r²SCAN+rVV10 run on a 3-atom Ag cluster on Ag(111), lowest flat-lying form finished: r_min(Ag-Ag) within the cluster = 2.81 Å, shortest distance to a surface Ag atom = 2.76 Å, cluster net charge from Bader analysis = 0.02 e, Σm_Hirshfeld over the cluster atoms (spin only) = 0.0 μ_B, binding energy of the cluster to the surface, relative to the free cluster in the same frozen geometry (positive if bound) = 4.96 eV